Task: estimate the DFT-r2SCAN result for Al on Hf's site next to Si on Hf's site in HfO2 (Pca21) (in its lowest form at each charge) (remark: not checked against measurements).
Answer: lowest principal elastic dipole moment at charge -1 and EF = Ev (positive sign: defect expands the lattice) -13.1 eV, second-largest principal value of the elastic dipole tensor Pij at q = -1 with the Fermi level at the valence band edge (positive sign for expansion) 4.9 eV and maximum eigenvalue of the elastic dipole tensor Pij for q = -1 and EF = E_VBM (positive = expansive) 13.3 eV